At the DFT-HSE06 level, a complex of a lutetium substitutional on hafnium and a niobium substitutional on hafnium (Lu_Hf–Nb_Hf) in monoclinic hafnium oxide (charge +1, spin 1/2, about C1 symmetry, nucleus: O with 2 Hf at 2.14 to 2.16 Å and 1 Lu at 2.33 Å, with the most spin) shows a smallest-magnitude principal value of the ¹⁷O hyperfine tensor of 74.9 MHz, a ¹⁷O HFC principal value A_ii (second largest in magnitude) of 75.4 MHz, a ¹⁷O HFC principal value A_ii (greatest in magnitude) of -283 MHz and a core spin-polarisation contribution to A_iso(¹⁷O) of 101 MHz.

According to DFT-HSE06, Hf on Al's site next to a vacancy of Al in alpha-Al2O3 [R-3c] (charge 0, spin 1, about C1 symmetry, nucleus: O with 3 Al at 1.87 to 1.93 Å, 3.26 Å from the atom with the most spin) has a smallest-magnitude principal value of the ¹⁷O hyperfine tensor of 36.1 MHz, a ¹⁷O HFC principal value A_ii (second largest in magnitude) of 36.4 MHz, a ¹⁷O HFC principal value A_ii (greatest in magnitude) of -148 MHz and a core spin-polarisation contribution to A_iso(¹⁷O) of 51.4 MHz.